Calculated properties

SnO2 (P6222) by TPSS (remark: doubtful: it includes the strain energy of another functional's geometry) => ΔE (vs. Fddd phase) 0.710 meV per atom
SiO$_2$ (I4$_1$/amd, tetragonal) by r²SCAN (remark: doubtful: it includes the strain energy of another functional's geometry) => ΔE (vs. Fddd phase) 197.3 meV per atom
C49 TiSi2 (Cmcm) by GGA-PBE (remark: doubtful: it includes the strain energy of another functional's geometry) => ΔE (vs. Fddd phase) -5.88 meV per atom